Task: estimate the PBEsol on r²SCAN+rVV10 geometries result for free-standing TiO2 in the rutile structure (P42/mnm, (101) slab, thickness = 6 cation layers) (cell: 2×1, cell area: 50 Å², H2O uptake: 1 per face per cell) (remark: not checked against measurements; these methods wrongly put other TiO2 phases below rutile).
Answer: 0 K formation energy E_f relative to bulk rutile (P42/mnm) and H2O(g) 175.9 meV per cation